DFT results

| crystal | symmetry | case | method | result |
|---|---|---|---|---|
| InScN2 | R-3m | ε_[0001] = +3%, uniaxial | PBEsol | hole mass (harmonic mean over directions) 0.424 m_e; energy relative to the unstrained cell 10.61 meV/atom; uniaxial stress, positive in tension 9.499 GPa |
| ZrPbSc2O6 | R32 | - | PBEsol | volume 12.7 Å³ per atom |